Computed values

Sr-Pt-Cd compound Sr2Pt2Cd (space group Immm), [100]–[010] shear strain: +2.25% / PBE / computed electronic band gap 0.00 eV